Si0.5Ge0.5(100)-(2×1):H (1 H per dimer atom), reaction PCl3 → PCl2* + Cl* (opening one of the surface's Si-Ge bonds), simulation cell cross-section 1.22 nm²; ωB97M-V//r2SCAN+rVV10 (remark: r2SCAN+rVV10 missed its lab check on barriers; a lower path may exist; one random arrangement of the alloy); energy barrier with respect to the adsorbed state: 1.63 eV; transition-state level, with the zero of energy at the separated reactants: 1.23 eV